First-principles data

Calculations on the CH3N(CH)CHCH* fragmentation step giving CH3NCH* + C2H2* on a CoSi2(110) slab with an Co/Si mixed termination with rev-vdW-DF2 yield a TS C···N distance (bond cleavage) of 1.92 Å, a transition-state imaginary-mode wavenumber with immobile slab atoms, sign dropped of 411 cm^-1, a q_Bader(ads) at the TS of -2.50 e and a ZPE difference between transition state and initial state of -0.10 eV.